DFT (r2SCAN) gives interstitial B in LaPd6Ag (P4/mmm) a binding energy of one added B atom of 1.84 eV, a volume that one added B atom takes up of 7.4 Å³ and a change of the cell's net moment with one B atom added of 0.00 μB.
r²SCAN, with faces that a learned potential relaxed and DFT didn't predicts that Na₂La₂Ti₂GeO₁₀ (I4/mmm) (face: (0 0 1)) has a formation energy of a 5 nm particle, from slabs that a learned potential relaxed and DFT didn't of -2.926 eV per atom.
DFT (r2SCAN) gives Zr₅Ge₄ (P4₁2₁2) a shear modulus of 78 GPa and a Young's modulus of 196 GPa.
DFT (r2SCAN) predicts that LuHfN₂(001) (I4₁/amd) has a work function of 1.78 eV.
DFT (r2SCAN) gives interstitial He in Y₃TaPd₁₂ (P4/mmm) (remark: in a cell of 32 atoms) a binding energy of one added He atom of -3.21 eV and a volume that one added He atom takes up of 7.3 Å³.
RPBE predicts that the (10-11) surface of Ba2Pt3Ag8Cd6 (R-3m) (remark: on (10−11), C next to Pt, O to Ba and Cd) has a barrier to splitting gaseous CO2 in RPBE of 0.63 eV and a transition-state energy for splitting CO2 in RPBE of 0.63 eV.
DFT (r2SCAN) predicts that the (210) surface of Ti2WAl (Fm-3m) has a work function of 3.97 eV.
hybrid DFT (HSE06) gives Ca2Gd3Bi3TeO13 (C2/m) (remark: the magnetic order is undecided) a largest atomic moment of 6.88 μB, a magnetisation of 0.00 T and a lead of parallel spins over the best other order of -1 meV per magnetic atom.
HSE06+D3 gives SnS (Pmn2₁) a computed band gap of 1.08 eV. When SnS (orthorhombic, Pnma) is measured, the band gap is 1.08 eV.
DFT (r2SCAN) gives K₂BiSbTe₄ (R-3m) a volume of 36.5 Å³ per atom.
r²SCAN+rVV10 predicts that GeMoS₂Cl₄ (P312) has a density of 2.89 g/cm³, an energy above competing phases of 21 meV/atom and a cohesive energy of 3.76 eV/atom.
DFT (r2SCAN) gives SrRh₂Ge₂(105) (I4/mmm) a surface energy of 1.14 J/m².